Simulation summary

| compound | symmetry | system | method | remark | result |
|---|---|---|---|---|---|
| hydroxylated monoclinic ZrO2(-111), with 4.5 bridging OH per nm² | - | S atom (bonded to 2 H, and to Zr of the surface; donating an H bond to O) of intact adsorbed H2S, coverage 0.75 per nm² | HSE06 ΔSCF on r²SCAN+rVV10 geometries | not checked against measurements; at best metastable, as a reacted form is lower | S 2p3/2 BE shift from S with 2 bonded H neighbors in H₂S vapor -1.44 eV |
| amorphous 5:1:3 indium-gallium-zinc oxide | - | O atom (neighbours Ga at 1.89 Å (which has 4 O), Zn at 2.02 Å (4 O), In at 2.24 Å (6 O), In at 2.35 Å (5 O); 3.54 Å from the defect) at an O vacancy with one H 3.7 Å away (charge +1; as H on metal; the missing O was bonded to 3 In and 1 Zn; the metals nearest to the vacant site are Zn at 1.6 Å, In at 2.1 Å, In at 2.6 Å, Zn at 3.0 Å and In at 3.0 Å) | HSE06 on r²SCAN geometries | such values missed their lab check; a learned potential made the glass; the sign means little, as η is near 1 | ¹⁷O quadrupolar coupling constant C_Q 1.29 MHz; η (EFG) 0.97 |
| monoclinic gallium oxide | - | gold substitutional on gallium (Au_{Ga}), charge -1, spin 1/2, on the Ga site with 6 O at a mean 2.00 Å, about C1 symmetry, nucleus: Ga with 4 O at 1.80 to 1.86 Å, 3.37 Å from the atom with the most spin | HSE06 | - | ⁶⁹Ga nuclear quadrupole coupling eQV_zz/h 20.5 MHz; quadrupole asymmetry parameter 0.25; atomic spin population (Voronoi partitioning) 0.004 electrons; site-projected net spin of s character (PAW sphere) 0.001 electrons; integrated p spin density inside the atomic PAW sphere 0.002 electrons; integrated d spin density inside the atomic PAW sphere 0.002 electrons |
| monoclinic HfO2 | P21/c | N on O's site next to Sc on Hf's site, in its lowest form at each charge | HSE06 | the spin is unsure; not checked against measurements | formation enthalpy change ΔHf of the defect (q = +2, EF = E_VBM) at -1.5% hydrostatic volumetric strain 28 meV; formation enthalpy change ΔHf of the defect (q = +2, EF = E_VBM) at +1.5% hydrostatic volumetric strain -52 meV; strain-induced shift in formation energy under -2% in-plane biaxial strain on (001), q = +2, EF = E_VBM -55 meV; strain-induced shift in formation energy under +2% in-plane biaxial strain on (001), q = +2, EF = E_VBM -139 meV; formation energy change ΔE_form at the VBM for defect charge +2 (uniaxial stress ∥ [100], -1% strain) 18 meV; formation energy change ΔE_form at the VBM for defect charge +2 (uniaxial stress ∥ [100], +1% strain) -24 meV |
| amorphous In-Ga-Zn oxide (In:Ga:Zn = 5:1:6) | - | Zn atom (bonded to 3 O and 1 H; to 4 O without the defect; 1.89 Å from the defect) at an O vacancy holding one H (charge +1; as H on metal; the missing O was bonded to 4 Zn; nearest metals Zn at 1.9 Å, Zn at 1.9 Å, Zn at 1.9 Å, Zn at 2.2 Å and Ga at 3.4 Å) | r²SCAN | such values missed their lab check; a learned potential made the glass | C_Q(⁶⁷Zn) 24.7 MHz; η (EFG) 0.84 |
| a-GaZnO (Ga:Zn = 2:1) | - | O atom (bonded to 3 Ga; 2.62 Å from the defect) at an O vacancy (charge +2; the missing O was bonded to 2 Ga and 1 Zn; nearest metals Ga at 2.3 Å, Zn at 2.3 Å, Ga at 2.4 Å, Ga at 3.1 Å and Ga at 3.4 Å) | HSE06 on r²SCAN geometries | such values missed their lab check; a learned potential made the glass | ¹⁷O quadrupolar coupling constant C_Q 6.72 MHz |
| the gas-phase insertion Si(CH3)3(N(CH3)2) + SiHCl → CH3N(CH3)Si(CH3)2SiHClCH3 | - | - | transition-state theory with Eckart tunneling on PBE0-D3(BJ)//ωB97X-D3(BJ) | the same calculation in ωB97M-V missed its lab check on rates; may be far slower at low pressure | log₁₀ of the rate coefficient in cm³ molecule⁻¹ s⁻¹ at 100 °C in the high-pressure limit -20.5; log₁₀ of the rate coefficient in cm³ molecule⁻¹ s⁻¹ at 200 °C in the high-pressure limit -19.5; log₁₀ of the rate coefficient in cm³ molecule⁻¹ s⁻¹ at 300 °C in the high-pressure limit -18.9; log₁₀ of the rate coefficient in cm³ molecule⁻¹ s⁻¹ at 400 °C in the high-pressure limit -18.4 |
| unsaturated bond on a Ga atom bonded to three N atoms, close to the interface of SiO₂ on the polar faces of GaN | - | 0.7 Å into the GaN from interface 1, the Ga face, (0001), of GaN against SiO2, total charge 0, reaction: among the atoms of Ga-H + H2O, a step that breaks Ga-H and O-H and forms Ga-O, Ga-H and H-H | HSE06 | one path at one site in one model; not checked against measurements | initial state (IS) energy with the noninteracting neutral passivated defect and H₂O gas molecule as the reference -1.26 eV; energy of the final state with respect to the neutral passivated site alone and a free H₂O molecule -0.25 eV |
| amorphous 10:1:1 indium-gallium-zinc oxide | - | O atom (bonded to 2 In and 1 Ga; 2.68 Å from the defect) at interstitial H (charge -1; as H on metal; nearest metals In at 1.8 Å, Zn at 2.7 Å, In at 2.9 Å, In at 3.3 Å and Ga at 3.3 Å) | r²SCAN | not checked against measurements; a learned potential made the glass; the structure isn't a minimum in HSE06; usually not the lowest form at this charge; without the cell's charged background, about 0.2 eV higher per unit of positive charge; with the core hole its sign may differ | ΔEB(O 1s, initial state) with respect to the pristine-film O average 0.10 eV; initial-state contribution to the O 1s binding energy shift, referenced to the same atom with no defect present -0.05 eV |
| HF/HCl-induced Si–O scission in Si(OSiH₃)(OH)₂-OH (a cluster mimicking SiO₂) in aqueous medium | - | associative reaction path, 1 M etchant as a preformed complex, 3 added explicit waters | DLPNO-CCSD(T)/CBS//B3LYP-D4 plus ωB97M-V/SMD solvation | this method missed its lab check | reactant-complex free energy at 25 °C, referenced to the free reactants 15.4 kJ/mol; ΔG‡(TS1) relative to separated reactants (Si–F formation + 3 H transfers, 25 °C) 64.8 kJ/mol; Gibbs free energy of the first intermediate (adduct) relative to the separated reactants at 25 °C 15.8 kJ/mol; Gibbs free energy change from the separated reactants to the second intermediate, an adduct, at 25 °C 13.9 kJ/mol; Gibbs energy of the Si–O cleavage transition state (TS2) at 25 °C measured from the reactants at infinite separation 19.3 kJ/mol; Gibbs free energy of the product complex relative to the separated reactants at 25 °C -16.2 kJ/mol |
| rutile GeO2 | P42/mnm | vacancy of O next to a vacancy of O, charge +1, spin 1/2, about C2h symmetry, nucleus: O with 3 Ge at 1.87 to 1.88 Å, 4.36 Å from the atom with the most spin, mean of 4 alike | HSE06 | - | Fermi contact hyperfine coupling a_iso of ¹⁷O -5.03 MHz; A_dip(¹⁷O) (A∥ = A_iso + 2A_dip) -0.75 MHz; electric quadrupole interaction constant eQV_zz/h of O-17 7.92 MHz; quadrupole asymmetry parameter 0.07; atomic spin population (Voronoi partitioning) 0.004 electrons; site-projected net spin of s character (PAW sphere) 0.001 electrons |
| bare TiN(100) | - | one impact of a neutral 35 eV Ar atom, incident along the normal, aimed at a point 0.1 Å from the highest Ti atom, on a line that passes 0.10 Å from Ti 0.2 Å below the top and 0.10 Å from N 2.2 Å below the top, slab at 0 K, depths below the host's highest atom, negative above it | r²SCAN molecular dynamics | one trajectory, not a mean | ΔE_pot at 160.6 fs 13.29 eV; ΔE_pot at 454.2 fs 7.09 eV |
| elementary step SiH₂Cl₂* → SiHCl₂* + H* on the Ni/Si-terminated NiSi(111) surface precovered by 0.6 iPr-dad nm⁻² | - | 1.54 nm² cell, iPr-dad: 1,4-diisopropyl-1,4-diazabutadiene | r²SCAN+rVV10//rev-vdW-DF2 | not checked against measurements | ΔEr (each adsorbed species calculated separately) -1.60 eV |
| O at a subsurface interstitial site of Si-terminated ZrSi₂(021) | - | axis convention c < a < b, Γ_O = 1.6 nm⁻², preferred site 0–2.58 Å deep | r²SCAN+rVV10 on rescaled rev-vdW-DF2 geometries | the same calculation in rev-vdW-DF2 missed its lab check on pure metals | absorption energy E_abs (O from gaseous H₂O minus H₂, negative values exothermic) 0.27 eV; ΔE vs. O(ads) 1.78 eV |
| α-cristobalite SiO2(101) with 4.9 single silanols per nm² | - | band of the bend of OH bonded to Si (mixed with the Si-O stretch of OH bonded to Si; one mode per cell) at the reacting site before the step O-HfCl3* + H2Se → O-HfCl2(SeH)* + HCl (earlier: HfCl4 binds at O-H and loses Cl as HCl), 1.6 nm² cell | PBEsol | not checked against measurements | IR intensity per cell with the field normal to the surface 50 km/mol |
| TiSi₂ (titanium disilicide) | Cmcm, #63 | migration of the nitrogen interstitial, along [010], the slowest diffusion direction | RPBE + harmonic transition-state theory on rescaled r²SCAN geometries and vibrations | not checked against measurements; an unconverged hop may be higher | log10 of the diffusion coefficient in m²/s at 100 °C -23.8; log10 of the diffusion coefficient in m²/s at 400 °C -15.8; log10 of the diffusion coefficient in m²/s at 800 °C -12.0; apparent activation energy of the diffusion coefficient at 400 °C 1.34 eV; log₁₀ of the diffusivity prefactor in m²/s at 400 °C -5.7 |
| aqueous oxidation of the Si-Si bond of Si(OSiH3)(SiH3)2-SiH3 (a cluster model of silicon under its native oxide) by HO2⁻ | - | microsolvated by 3 additional H2O, c(etchant) = 1 mol/L, oxidation in multiple steps | ωB97M-V/C-PCM//B3LYP-D4 | this method missed its lab check | Gibbs energy of activation at 25 °C taken as the largest increase from the reactants or any preceding minimum 21.7 kJ/mol; log10 of the reaction rate per bond in 1/s from the Eyring equation at 25 °C with 1 M etchant 9.0 |
| (100)-oriented Si slab with a 2×1 reconstruction and every dimer atom singly terminated by Br | - | one impact of a neutral 5 eV Cl atom, impinging along the normal, aimed 0.1 Å from the highest Si, with the line 0.77 Å from an Br atom 2.1 Å over the top and 0.10 Å from an Si atom in the top level, surface at 0 K, at maximum projectile force | RPBE on r²SCAN geometries | not checked against measurements; one trajectory, not a mean | relative potential energy (reference: substrate at rest, projectile far from the surface) 3.08 eV |
| amorphous InGaZnO₄ with an amorphous SiO₂ overlayer (model #2) | - | added F atom (bonded to 2 In at 2.25 to 2.37 Å with an angle of 102°; 1.9 Å into the amorphous InGaZnO4 from the interface) at an O vacancy with added F (charge +1; 1.9 Å into the amorphous InGaZnO4 from the interface) in a stack | PBEsol ΔSCF on HSE06 geometries | atoms' shifts narrowly missed their lab check; one small model of the interface | F 1s photoelectron binding energy Eb (from the a-InGaZnO₄ valence-band top, scale anchored to one experimental line) 683.46 eV |
| adsorbed O₂ on Ru(101̄5) bearing 2.2 preadsorbed trimethylenemethane (tmm) units per nm² | - | 1.35 nm² cell, tmm: trimethylenemethane | optB88-vdW//rev-vdW-DF2 | the same calculation in rev-vdW-DF2 missed its lab check on clean surfaces; the layer rearranges into a lower form than its reference; an adsorbed state may be short-lived; it may split as it lands; the search may have missed a lower arrangement of the layer | binding energy to the surface (negative if bound) -3.07 eV |
| wurtzite-type GaN with calcium substituted on 16.7% and zirconium on 16.7% of the cation sites | - | (0001) film, +2% biaxial strain, one Ga₃₂Ca₈Zr₈N₄₈ SQS | r²SCAN+rVV10 | not checked against measurements | static relative permittivity εr normal to c at constant strain 12.14; static dielectric constant along c at fixed strain 15.40 |
| uncovered (110) face of molybdenum | - | band of the wag of H bonded to Mo and Si (one mode per cell) at the reacting site after the step SiH4 → SiH3* + H*, simulation cell of 1.1 nm² | PBEsol | such values missed their lab check in r2SCAN+rVV10; the product may have lower forms | ω_harm 263 cm^-1 |
| the aqueous cleavage of the Mo-O bond of MoO2(OH)-OMoO2OH (a cluster model of MoO3) by HCl | - | 3 further explicit waters, etchant at 1 mol/L, its parts already together, a path on which the metal first binds the new group | PBE0-D3(BJ)/SMD//B3LYP-D4 | this method missed its lab check; the change with temperature is unreliable; the metal has fewer neighbors than in many solids, so may react far more easily than its film; the metal may hold too few waters; ωB97M-V's barriers on metals are below measured ones; forms with a further bridge, which can be much lower, were left out | log10 of the pseudo-first-order Eyring rate constant per bond in s⁻¹ at 80 °C and 1 mol/L preassociated etchant 6.2 |
| a-InGaO (In:Ga = 1:1) | - | O atom (bonded to 1 In and 2 Ga at 1.83 to 2.07 Å), defect-free, melt-quenched sample 7 | HSE06 on r²SCAN geometries | such values missed their lab check; a learned potential made the glass | ¹⁷O quadrupolar coupling constant C_Q 5.77 MHz |
| Hf₀.₅Zr₀.₅O₂ with the monoclinic P21/c structure and dual cation substitution by Ge (6.25%) and Ce (6.25%) | - | fully relaxed, single Hf₁₄Zr₁₄Ge₂Ce₂O₆₄ SQS | LDA | not checked against measurements | shortest pseudocubic lattice parameter 5.083 Å; intermediate pseudocubic lattice parameter 5.117 Å; longest edge of the pseudocubic cell 5.301 Å |
| gas-phase adduct of Ru(NH₂)₂F₃ with NH₃ preceding protonolysis to Ru(NH₂)₃F₂ and HF | - | calculated as a doublet | PBE0-D3(BJ)//ωB97X-D3(BJ) | not checked against measurements | ΔH(298 K) relative to separated reactants -55.6 kJ/mol |
| gaseous NbPhCl4 | - | name: tetrachloro(phenyl)niobium | binary-encounter-Bethe (BEB) theory on G0W0 levels//ωB97X-D3(BJ) | not checked against measurements | electron-impact ionisation rate coefficient for Maxwellian electrons at kT = 2 eV 8.1e-16 m³/s; electron-impact ionisation rate coefficient for Maxwellian electrons at kT = 3 eV 6.9e-15 m³/s; electron-impact ionisation rate coefficient for Maxwellian electrons at kT = 5 eV 4.5e-14 m³/s; electron-impact ionisation rate coefficient for Maxwellian electrons at kT = 10 eV 2.3e-13 m³/s |
| rutile (titanium dioxide) | - | platinum substitutional on titanium (Pt_{Ti}), charge +1, spin 1/2, about C1 symmetry, nucleus: Ti with 6 O at 1.82 to 2.12 Å, 2.12 Å from the atom with the most spin | PBEsol on HSE06 geometries | hardly checked against measurements for such a metal | ⁴⁷Ti isotropic hyperfine coupling constant 1.26 MHz; ⁴⁷Ti anisotropic hyperfine coupling b (A∥ = a + 2b) -0.09 MHz |
| single Zn atom on freestanding 1T-TiS₂ monolayer with one S vacancy in the top S layer | - | adsorbed from above | r²SCAN+rVV10 | - | QB(Zn) 0.17 e; Hirshfeld magnetic moment of Zn 0.01 μB; spin moment of the whole cell (N↑ − N↓) 1.97 μB; minimum Zn–Ti distance 2.87 Å |
| Re (rhenium) | P6₃/mmc, #194 | substitutional palladium impurity (Pd_{Re}) | r²SCAN | not checked against measurements | dissolution energy of Pd, referenced to bulk Pd 0.07 eV |
| amorphous In-Ga oxide (In:Ga = 2:1) | - | O atom (neighbours In at 2.17 Å (which has 5 O), In at 2.18 Å (6 O), In at 2.18 Å (5 O), In at 2.29 Å (6 O)), defect-free, quenched sample 7, 1 eV broadening, energy scale calibrated to ZnO's measured peak | LAK with a full core hole on r²SCAN geometries | such values missed their lab check; a learned potential made the glass | oxygen K-edge photoabsorption onset (defined by σ reaching 0.25 Mb) 531.73 eV; O K-edge XAS intensity-weighted average energy (IWAE, 528–548 eV) 538.01 eV; photon energy of the 1st of 2 absorption maxima at the oxygen K edge 533.4 eV; O K-edge photoabsorption peak location (no. 2 of 2) 537.5 eV |
| α-Al2O3 | R-3c | interstitial Fe, net spin 1 μB at charge -1 and 2 μB at charge -2 | HSE06 | one charge is never the lowest (negative U); the spin is unsure; a lower electronic state was found; such values missed their lab check | lattice relaxation energy in charge state -1, starting from the relaxed structure of charge state -2 1.76 eV |